Calculated properties

We ran LAK on r2SCAN geometries on tungsten-doped cubic SrTiO3 (space group Pm-3m), 3.7% Ti-site substitution, 6.2×10²⁰ cm⁻³ (neutral dopants on a regular lattice, r2SCAN cell of the dopant-free crystal, SOC off) (remark: not checked against measurements) and found that its Fermi level above the conduction band edge (undoped host with as many electrons in rigid bands) is 0.161 eV and its density of states at the Fermi level (undoped host with as many electrons in rigid bands) is 1.5e+22 per eV per cm³. We ran r2SCAN+rVV10 on rev-vdW-DF2 geometries on an ordered monolayer of the thiol C10H5F17S (R-SH → RS* + H*, R = 1H,1H,2H,2H-perfluorodecyl, H* on a surface anion) on bare GaN(10-10) (3.04 molecules per nm², 1 per cell) (remark: this kind of calculation missed its lab check; such changes were mostly too negative) and found that its change in work function on coating (the step in the vacuum level, with no band bending) is 0.21 eV. When the band of the O-H stretch of hydrogen-bonded OH bonded to two Zr (3 modes per cell) at the reacting site before the step O-H* + SiMe3(NMe2) → O-SiMe3* + HNMe2 on OH-terminated monoclinic ZrO2(001) (7.5 bridging OH nm⁻²) (1.1 nm² surface cell) is calculated with r2SCAN+rVV10 (remark: such values missed their lab check in r2SCAN+rVV10), the harmonic wavenumber (intensity-weighted mean) is 3542 cm-1 and the harmonic wavenumber with D in place of H is 2578 cm-1. We ran TASK on r2SCAN geometries on AlSb (F-43m) with Se on 6.25% of the Sb sites (1.1×10²¹ cm⁻³) (periodic array of neutral dopants, at the undoped r2SCAN+rVV10 lattice, no spin-orbit coupling) (remark: the same calculation in HSE06 missed its lab check) and found that its optical effective mass (undoped host with as many electrons in rigid bands) is 0.425 m_e and its unscreened plasma energy (undoped host with as many electrons in rigid bands) is 1.86 eV. We ran ωB97X-D3(BJ) on the exchange reaction Ti(CH3)F3(g) + Al(CH3)3(g) → Ti(CH3)2F2(g) + Al(CH3)2F(g) and found that its Ti-F distance (reacting bond in the first reactant) is 1.75 Å, its Ti-F Mayer bond order (reacting bond in the first reactant) is 0.96, its Hirshfeld charge on the Ti in the first reactant is 0.74 e, its Al-C distance (reacting bond in the second reactant) is 1.96 Å, its Al-C Mayer bond order (reacting bond in the second reactant) is 1.05 and its Hirshfeld charge on the Al in the second reactant is 0.59 e. When gaseous Y(NH2)(OEt)2 (name: amidodiethoxoyttrium) is calculated with CCSD(T)//ωB97X-D3(BJ) (remark: not checked against measurements), the vertical ionization energy is 8.73 eV, the adiabatic ionization energy is 7.98 eV, the vertical electron affinity is 0.20 eV, the adiabatic electron affinity is 0.45 eV and the anion vertical detachment energy is 0.64 eV. We ran LAK on r2SCAN geometries on GaN (P63mc) with Sn on 6.25% of the N sites (2.7×10²¹ cm⁻³) (periodic array of neutral dopants, at the undoped r2SCAN lattice, no spin-orbit coupling) (remark: not checked against measurements) and found that its shift on doping of the lowest level into which the conduction band edge splits (minority spin) is -0.092 eV, its spectral weight of the lowest level into which the conduction band edge splits (minority spin) is 74 %, its shift on doping of the second-lowest level into which the conduction band edge splits (minority spin) is 1.649 eV and its spectral weight of the second-lowest level into which the conduction band edge splits (minority spin) is 7 %. We ran r2SCAN on HSE06 geometries on a nearest-neighbor C_O–Y_Hf pair in ordered Hf0.5Zr0.5O2 [Pc] (polar orthorhombic phase, Hf and Zr in alternate (001) planes, charge 0, spin 1/2, on the O site with 2 Hf and 2 Zr at a mean 2.19 Å, about C1 symmetry, nucleus: O with 2 Zr at 1.99 to 2.15 Å and 1 Y at 2.25 Å, 2.62 Å from the atom with the most spin) (remark: this charge is never the stable one) and found that its net spin on the atom (in its Voronoi cell) is 0.036 electrons. When InP (F-43m) with Pb replacing 3.12% of the In atoms (6.1×10²⁰ cm⁻³) (neutral impurity under periodic boundary conditions, site-symmetry group -43m, cell constrained to the undoped r2SCAN+rVV10 lattice) is calculated with DFT (r2SCAN) (remark: not checked against measurements), the mean nearest-neighbor distance of Pb is 2.697 Å, the displacement of Pb from the lattice site is 0.00 Å, the magnetic moment per dopant is 0.93 μB and the mean nearest-neighbor distance of the replaced atom in the undoped host is 2.549 Å. We ran DFT (r2SCAN) on zinc-blende SiC (3C, F-43m) containing 7.6×10²⁰ Se atoms/cm³ in place of 1.56% of the C atoms (neutral dopants on a regular lattice, r2SCAN cell of the dopant-free crystal, SOC off) (remark: not checked against measurements) and found that its Fermi level above the conduction band edge (undoped host with as many electrons in rigid bands) is 0.643 eV and its density of states at the Fermi level (undoped host with as many electrons in rigid bands) is 4e+21 per eV per cm³. When Be on Si's site in ZrSiO4 [I41/amd] is calculated with r2SCAN with HSE06 band edges + a polaron self-interaction correction (remark: a charge may not be stable), the zero phonon line (electron capture at charge -1) is 4.62 eV, the relaxation energy (electron capture at charge -1) is 1.29 eV, the mean phonon energy (electron capture at charge -1) is 65 meV, the lower bound on the Huang Rhys factor (electron capture at charge -1) is 19.8, the classical barrier to nonradiative capture (electron capture at charge -1) is 2.16 eV and the emission width at 300 K (electron capture at charge -1) is 0.74 eV. We ran DFT (r2SCAN) on an O atom (bonded to 1 In and 3 Zn; 3.79 Å from the defect) at interstitial H (charge -1; as a hydroxyl; nearest metals Zn at 2.5 Å, Zn at 2.5 Å, Zn at 2.5 Å, Zn at 2.6 Å and Zn at 3.1 Å) in amorphous In-Zn oxide (In:Zn = 1:5) (remark: such values missed their lab check; a learned potential made the glass; it may ionize in a larger cell; metals trap two of the electrons, and in HSE06 such forms are almost never as stable as charge +1) and found that its quadrupole coupling C_Q of ¹⁷O is -2.50 MHz and its field-gradient asymmetry η is 0.21. When S migration by the interstitial mechanism in ZrSi2 [Cmcm] (at rest S takes a site of Si and pushes that atom out, at the highest saddle for diffusion in three dimensions, S next to 2 Si and 4 Zr, host Si displaced off the lattice sites) is calculated with DFT (r2SCAN), the vibrational energy ħω of S in the fixed host (lowest of three modes) is 32 meV, the vibrational energy ħω of S in the fixed host (middle of three modes) is 35 meV and the vibrational energy ħω of S in the fixed host (highest of three modes) is 49 meV. We ran transition-state theory with Eckart tunneling on PW6B95-D3(BJ)//ωB97X-D3(BJ) on the exchange reaction SiF4(g) + GeH4(g) → SiHF3(g) + GeH3F(g) (remark: not checked against measurements) and found that its log10 of the rate constant in cm³ molecule⁻¹ s⁻¹ (100 °C, high-pressure limit) is -38.3, its log10 of the rate constant in cm³ molecule⁻¹ s⁻¹ (200 °C, high-pressure limit) is -32.7, its log10 of the rate constant in cm³ molecule⁻¹ s⁻¹ (300 °C, high-pressure limit) is -29.1 and its log10 of the rate constant in cm³ molecule⁻¹ s⁻¹ (400 °C, high-pressure limit) is -26.5. We ran optB88-vdW//rev-vdW-DF2 on the reaction Rh(acac)(cod)* → Rh(CH3C(O)CHC(CH2)O)(cod)* + H* on Rh(211) precovered with 7.9 NH per nm² (1.78 nm² cell, acac: acetylacetonate, cod: 1,5-cyclooctadiene) (remark: the same calculation in rev-vdW-DF2 missed its lab check on clean surfaces' barriers) and found that its activation barrier from the adsorbed reactant is 1.20 eV. When the reaction Al(CH3CH(CH2)CH3)3* → Al(CH3CH(CH2)CH3)2* + CH3CH(CH2)CH3* on Al-terminated RuAl(100) precovered with 1.9 acac per nm² (1.61 nm² cell, acac: acetylacetonate) is calculated with rev-vdW-DF2 (remark: this method missed its lab check on clean surfaces' barriers; the barrier may be too high, as the path starts above the reactants' lowest state; any barrier to entering the layer is left out; only an estimate, as no saddle converged), the energy of the transition state relative to the gas-phase reactant is -0.84 eV. We ran ωB97M(2) with measured sublimation enthalpies on the reaction Ni(CH2CHCH2)Cp(g) + 3/2 (CH3)3CNH2(g) → Ni(s) + 25/6 CH3CHCH2(g) + 3/2 HCN(g) (remark: the same calculation in ωB97M-V missed its lab check) and found that its reaction enthalpy at 298 K is 3.76 eV. When the band of the antisymmetric Ga-C stretch of CH3 bonded to Ga (one mode per cell) at the reacting site after the step Ga(CH3)3(g) → Ga(CH3)2* + CH3* (at two bonded surface atoms (bare Si and bare Si)) on otherwise H-terminated Si(110) (1.3 nm² surface cell) is calculated with DFT (PBEsol) (remark: not checked against measurements; the product may have lower forms), the infrared intensity (per cell, field normal to the surface) is 0.1 km/mol. When an O atom (bonded to 4 Zn; 3.68 Å from the defect) at an O vacancy holding two H (charge +2; as one H on metal and a hydroxyl; the missing O was bonded to 3 In and 1 Zn; nearest metals Zn at 1.9 Å, In at 2.1 Å, In at 2.2 Å, Ga at 3.7 Å and In at 3.8 Å) in amorphous mixed oxide of indium, gallium and zinc in the atomic proportions 2:1:2 is calculated with DFT (r2SCAN) (remark: not checked against measurements; a learned potential made the glass; without the cell's charged background, about 0.2 eV higher per unit of positive charge; with the core hole its sign may differ), the initial-state O 1s binding-energy shift (relative to its element's mean in the defect-free film) is 0.24 eV and the initial-state O 1s binding-energy shift (relative to the same atom without the defect) is -0.04 eV. When gaseous SbMe2(iPr) (name: isopropyldimethylantimony) is calculated with binary-encounter-Bethe (BEB) theory on G0W0 levels//ωB97X-D3(BJ) (remark: not checked against measurements), the total electron-impact ionization cross section at 10 eV is 0.497 Å², the total electron-impact ionization cross section at 12 eV is 1.54 Å², the total electron-impact ionization cross section at 15 eV is 3.86 Å², the total electron-impact ionization cross section at 20 eV is 8.83 Å², the total electron-impact ionization cross section at 30 eV is 15.5 Å² and the total electron-impact ionization cross section at 50 eV is 20.2 Å². We ran HSE06 on r2SCAN geometries on a Ga atom (with a share of the trapped electrons; neighbours O at 1.85, 2.00 and 2.00 Å; nearest metal In at 2.67 Å; 3.93 Å from the defect) at interstitial H (charge -1; as a hydroxyl; nearest metals Zn at 2.5 Å, Zn at 2.6 Å, Zn at 2.6 Å, Zn at 2.6 Å and In at 2.7 Å) in amorphous mixed oxide of indium, gallium and zinc in the atomic proportions 1:1:2 (remark: such values missed their lab check; a learned potential made the glass; it may ionize in a larger cell; metals trap two of the electrons, and in HSE06 such forms are almost never as stable as charge +1; includes a lasting rearrangement of the glass) and found that its quadrupole coupling C_Q of ⁷¹Ga is -32.2 MHz and its field-gradient asymmetry η is 0.79. When atomic O adsorbed on Ru(10-15) precovered with 1.2 dmbd per nm² (1.69 nm² cell, dmbd: 2,3-dimethylbutadiene) is calculated with RPBE//rev-vdW-DF2 (remark: the same calculation in rev-vdW-DF2 missed its lab check on clean surfaces; the clean surface's cell may differ in width), the change in adsorption energy from the clean surface (positive if weaker) is -0.08 eV. We ran harmonic transition-state theory on r2SCAN+rVV10//rev-vdW-DF2 on the reaction MoO2(acac)2* → MoO2(CH3C(O)CC(CH3)O)(acac)* + H* on Mo(110) precovered with 9.1 O per nm² (1.75 nm² cell, acac: acetylacetonate) (remark: the same calculation in rev-vdW-DF2 missed its lab check on clean surfaces' barriers; the barrier may be too high, as the path starts above the reactants' lowest state; may be too fast, as any rise to the separated fragments isn't counted) and found that its log10 of the forward rate constant in s⁻¹ (200 °C) is 0.1, its log10 of the forward rate constant in s⁻¹ (300 °C) is 2.4, its log10 of the forward rate constant in s⁻¹ (400 °C) is 4.0 and its log10 of the reaction probability per collision from the gas (300 °C, if the layer doesn't block it) is 0.0. When the etch step *InF + HF(g) → *InF-F + H (on 1 P), where F is shared with In (HF splitting its H-F bond; once the site has reacted with 1 HF) on adsorbate-free InP(110) (1.47 nm² supercell) is calculated with ωB97M-V//r2SCAN+rVV10 (remark: not checked against measurements; a barrierless path may exist; a higher saddle may lie on the way; a lower path may exist), the activation barrier (from the adsorbed state) is 0.85 eV, the transition-state energy (relative to the separated reactants) is -0.25 eV and the reverse barrier (from an intermediate) is 0.56 eV. We ran DFT (r2SCAN) on an O atom (bonded to 4 In; 2.47 Å from the defect) at an O vacancy with one H 2.3 Å away (charge -1; as H on metal; the missing O was bonded to 3 In; the metals nearest to the vacant site are In at 1.3 Å, In at 2.0 Å, In at 2.5 Å, In at 3.7 Å and In at 3.8 Å) in a-InGaO (In:Ga = 3:1) (remark: not checked against measurements; a learned potential made the glass; the structure isn't a minimum in HSE06; it may ionize in a larger cell; metals trap two of the electrons, and in HSE06 such forms are almost never as stable as charge +1; without the cell's charged background, about 0.2 eV higher per unit of positive charge; with the core hole its sign may differ) and found that its initial-state O 1s binding-energy shift (relative to its element's mean in the defect-free film) is -0.19 eV and its initial-state O 1s binding-energy shift (relative to the same atom without the defect) is -0.11 eV. When a ferroelectric o-phase (Pca21) Hf0.5Zr0.5O2 (001) layer between two grounded Ta-terminated TaN (111) contacts (8 cation planes thick, ordered alloy, rock-salt TaN strained to fit the film, abrupt single-domain model, polarization counted from cubic fluorite, with 1/2 O added for each outermost cation at its top interface, polarized away from the top interface, at the interface that the polarization points away from) is calculated with r2SCAN+rVV10 (remark: not checked against measurements; an electrode reconstructed), the distance from the film's outermost cations to the electrode's first plane is 2.92 Å, the buckling of the electrode's first plane is 0.23 Å, the Bader charge of the nearer half of the electrode is 8.93 e/nm², the mean Bader charge of the film's outermost O is -1.34 e and the greatest height of the film's O beyond its outermost cations is 1.70 Å. When a nearest-neighbor Mg_Al–Cu_i pair in alpha-aluminum(III) oxide [R-3c] (most stable geometry for each charge state) is calculated with DFT (r2SCAN) (remark: not checked against measurements), the transition level above valence band (+1/0) is 2.59 eV, the pressure coefficient of the transition level's height above the valence band (+1/0) is -1 meV/GPa and the pressure coefficient of the transition level's depth below the conduction band (+1/0) is 51 meV/GPa. When Ga diffusion in bulk Cu is calculated with DFT (PBEsol) (remark: the same calculation in r2SCAN missed its lab check), the activation energy including any defect formation is 1.97 eV. When the reaction Zr(CH3O)(MeCp)2(CH3)* + H* → Zr(CH3O)(MeCp)2* + CH4* on Al-terminated D023-ZrAl3(110) is calculated with harmonic transition-state theory on r2SCAN+rVV10//rev-vdW-DF2 (remark: the same calculation in rev-vdW-DF2 missed its lab check on barriers), the log10 of the forward rate constant in s⁻¹ (200 °C, per site at unit coverages) is 3.9, the log10 of the forward rate constant in s⁻¹ (300 °C, per site at unit coverages) is 5.3, the log10 of the forward rate constant in s⁻¹ (400 °C, per site at unit coverages) is 6.3 and the log10 of the backward rate constant in s⁻¹ (300 °C, per site at unit coverages) is -4.2. We ran DFT (r2SCAN) on Ru at the Rh(111)/3C-SiC(111) coincidence interface with Si-terminated SiC (one solute atom per 0.75 nm², with SiC strained 0.7% and 0.7% to fit a 4:3 surface-cell match at 30° rotation) (remark: this method missed its lab check; an idealized interface, with no sites tried inside the SiC; the conductor would break within itself first; includes a transfer of charge that parted faces wouldn't have) and found that its Rice-Wang change in the work of separation per solute atom (negative if embrittling) (solute on the SiC fracture surface) is 0.09 eV and its change in the work of separation per area (solute on the SiC fracture surface) is 0.02 J/m². When the band of the O-H stretch of hydrogen-bonded OH bonded to Si (the higher in wavenumber of 2 such; one mode per cell) at the reacting site after the step Sn-O-H* + HfCl4 → Sn-O-HfCl3* + HCl (earlier: SnCl4 binds at O-H and loses Cl as HCl, then H2O replaces the grafted group's Cl with OH, releasing HCl (three times)) on α-cristobalite SiO2(101) with 4.9 single silanols per nm² (1.6 nm² cell) is calculated with r2SCAN+rVV10 (remark: the product may have lower forms), the mean length of the stretching bonds is 0.969 Å, the Cartesian force constant between the bond's two atoms (along the bond) is 45.9 eV/Å² and the hydrogen-bond length from H to O is 2.14 Å. When Al on Si's site next to interstitial C in 4H-SiC [P63mc] (4H polytype, charge +3, Cs symmetry, local vibrational mode: the 2nd highest of 7 found about its light atoms, mostly of atoms other than the defect's C and Al) is calculated with RPBE at r2SCAN's lattice (remark: further local modes may be missing), the harmonic wavenumber is 1049 cm-1.